Calculated properties

Formula, Space group, Method, ħω_p [eV], rms electron speed at EF [×10⁶ m/s], Total density of states at EF (spin up + spin down) [per eV per atom], Electron-phonon coupling parameter λep, Transport electron-phonon coupling constant, Energy below which phonons contribute 50% of the transport coupling constant λtr [meV]
C1 N5 Ti6, C2/m, r2SCAN meta-GGA, 5.4, 0.56, 0.34, 0.52, 0.63, 35